First-principles data

compound & space group & method & result \\
\hline
Mn₃NiRh₁₂ & P4/mmm & DFT (r2SCAN) & V_zz(Ni) 0.39 ×10²¹ V/m²; electric field gradient asymmetry η at the nickel nucleus 0.00; abs(C_Q) for Ni 1.54 MHz; highest nuclear quadrupole resonance frequency of nickel 0.771 MHz \\
Er₂ReC₂ & Pnma & DFT (r2SCAN) & V_zz(Re) -46.4 ×10²¹ V/m²; electric field gradient asymmetry η at the rhenium nucleus 0.66; abs(C_Q) for Re 2175 MHz; highest nuclear quadrupole resonance frequency of rhenium 609 MHz \\
VCrGe & Pnma & DFT (r2SCAN) & V_zz(V) 0.41 ×10²¹ V/m²; electric field gradient asymmetry η at the vanadium nucleus 0.64; abs(C_Q) for V 0.513 MHz; highest nuclear quadrupole resonance frequency of vanadium 0.105 MHz; V_zz(Cr) 2.89 ×10²¹ V/m²; electric field gradient asymmetry η at the chromium nucleus 0.43 \\
FrCaBiCl6 & P312 & r2SCAN+rVV10 & V_zz(Fr) -7.44 ×10²¹ V/m²; electric field gradient asymmetry η at the francium nucleus 0.00; V_zz(Ca) 0.103 ×10²¹ V/m²; electric field gradient asymmetry η at the calcium nucleus 0.00; abs(C_Q) for Ca 0.102 MHz; highest nuclear quadrupole resonance frequency of calcium 0.022 MHz \\
Cu₂Pt₃O₈ & C2/m & r2SCAN+U & V_zz(Cu) -24.0 ×10²¹ V/m²; electric field gradient asymmetry η at the copper nucleus 0.09; abs(C_Q) for Cu 128 MHz; highest nuclear quadrupole resonance frequency of copper 64.0 MHz \\
AcFeN₃ & C2/m & DFT (r2SCAN) & V_zz(Fe) -8.69 ×10²¹ V/m²; electric field gradient asymmetry η at the iron nucleus 0.85; V_zz(Ac) 22.4 ×10²¹ V/m²; electric field gradient asymmetry η at the actinium nucleus 0.73 \\
Sr₃Au₄In₂ & C2/m & DFT (r2SCAN) & V_zz(In) -10.2 ×10²¹ V/m²; electric field gradient asymmetry η at the indium nucleus 0.91; abs(C_Q) for In 191 MHz; highest nuclear quadrupole resonance frequency of indium 29.5 MHz \\
K₂RaBr₆ & P1̄ & r2SCAN+rVV10 & V_zz(K) 0.74 ×10²¹ V/m²; electric field gradient asymmetry η at the potassium nucleus 0.31; abs(C_Q) for K 1.08 MHz; highest nuclear quadrupole resonance frequency of potassium 0.547 MHz; V_zz(Ra) 18.4 ×10²¹ V/m²; electric field gradient asymmetry η at the radium nucleus 0.86 \\
LaSc₂Zr & P4/mmm & DFT (r2SCAN) & V_zz(La) -14.1 ×10²¹ V/m²; electric field gradient asymmetry η at the lanthanum nucleus 0.00; abs(C_Q) for La 70.2 MHz; highest nuclear quadrupole resonance frequency of lanthanum 15.0 MHz; V_zz(Sc) -0.44 ×10²¹ V/m²; electric field gradient asymmetry η at the scandium nucleus 0.00 \\
CuSH & P2₁ & r2SCAN+rVV10 & V_zz(Cu) 7.91 ×10²¹ V/m²; electric field gradient asymmetry η at the copper nucleus 0.16; abs(C_Q) for Cu 42.1 MHz; highest nuclear quadrupole resonance frequency of copper 21.1 MHz; V_zz(H) 1.93 ×10²¹ V/m²; electric field gradient asymmetry η at the hydrogen nucleus 0.04 \\
C₂₆H₂₄N₂O₁₀S₂Zn & P1̄ & r2SCAN+rVV10 & V_zz(N) -7.39 ×10²¹ V/m²; electric field gradient asymmetry η at the nitrogen nucleus 0.09; abs(C_Q) for N 3.65 MHz; highest nuclear quadrupole resonance frequency of nitrogen 2.83 MHz; V_zz(Zn) -4.91 ×10²¹ V/m²; electric field gradient asymmetry η at the zinc nucleus 0.25 \\
CdNpF₆ & Fm3̄m & r2SCAN+U & V_zz(Cd) 0.00 ×10²¹ V/m²; V_zz(Np) 0.00 ×10²¹ V/m²; V_zz(F) 7.62 ×10²¹ V/m²; electric field gradient asymmetry η at the fluorine nucleus 0.00 \\
YSc₂ZrSb₂ & I4mm & DFT (r2SCAN) & V_zz(Zr) -7.15 ×10²¹ V/m²; electric field gradient asymmetry η at the zirconium nucleus 0.00; abs(C_Q) for Zr 30.4 MHz; highest nuclear quadrupole resonance frequency of zirconium 9.12 MHz \\
FeCo₆ & R3̄ & DFT (r2SCAN) & V_zz(Fe) -1.21 ×10²¹ V/m²; electric field gradient asymmetry η at the iron nucleus 0.00; V_zz(Co) -0.73 ×10²¹ V/m²; electric field gradient asymmetry η at the cobalt nucleus 0.19; abs(C_Q) for Co 7.45 MHz; highest nuclear quadrupole resonance frequency of cobalt 1.59 MHz \\
brannerite-type thorium titanate & - & DFT (r2SCAN) & V_zz(Th) 44.6 ×10²¹ V/m²; electric field gradient asymmetry η at the thorium nucleus 0.92; abs(C_Q) for Th 3351 MHz; highest nuclear quadrupole resonance frequency of thorium 898 MHz; V_zz(Ti) 1.83 ×10²¹ V/m²; electric field gradient asymmetry η at the titanium nucleus 0.63 \\
CaCuMnTe₃ & P2₁/m & r2SCAN+rVV10 & V_zz(Ca) 1.67 ×10²¹ V/m²; electric field gradient asymmetry η at the calcium nucleus 0.18; abs(C_Q) for Ca 1.65 MHz; highest nuclear quadrupole resonance frequency of calcium 0.352 MHz; V_zz(Cu) -1.62 ×10²¹ V/m²; electric field gradient asymmetry η at the copper nucleus 0.53 \\